Calculated properties

Within r2SCAN+rVV10, a Ge adatom on W(110) is found to have a distance to the nearest W atom (at its lowest site) of 2.51 Å, a height above the clean surface's outermost atom (at its lowest site) of 1.88 Å, a Bader charge (at its lowest site) of -0.39 e and a magnitude of its Hirshfeld spin moment (at its lowest site) of 0.00 μB.